Calculated properties

crystal  space group  functional  width of hyperbolic range [eV]  mean interband ε2 from 800 to 2500 nm
TaAu3Zn2 intermetallic  P4/mmm  DFT (r2SCAN)  0.00  45